First-principles data

[PBE] Ca2CuO2Br2 in I4/mmm: magnetic moment = 0.00 μB/atom
[r2SCAN] LaAuPb intermetallic in F-43m: magnetic moment = 0.00 μB/atom
[r2SCAN+rVV10] CsTaN2Br6 in I-4m2: magnetic moment = 0.00 μB/atom
[r2SCAN] Fr5Zr2Br2F11 in C2/m: magnetic moment = 0.00 μB/atom